First-principles data

- LiMg4InSi (P4/mmm, no. 123), (112)-oriented surface: r2SCAN E_vac − E_F 3.86 eV